DFT results

compound  functional  remark  0 K thermochemical limit for the reaction [eV]
gas-phase DI process e⁻ + Ge(OH)3 → 2e⁻ + Ge(OH)2⁺ + OH  ωB97M-V//ωB97X-D3(BJ)  not checked against measurements  11.71
gas-phase dissociative electron attachment e⁻ + MoO2Cl(OEt) → MoO2(OEt) + Cl⁻  PBE0-D3(BJ)//ωB97X-D3(BJ)  not checked against measurements  0.76
dissociative electron capture by gaseous IrI(CO) to give Ir(CO) + I⁻  PBE0-D3(BJ)//ωB97X-D3(BJ)  not checked against measurements; a ground state's spin is unsure  -0.52
gas-phase dissociative electron attachment e⁻ + WCl5(SMe2) → WCl4(SMe2)⁻ + Cl  ωB97M-V//ωB97X-D3(BJ)  not checked against measurements; far from the other functionals  0.33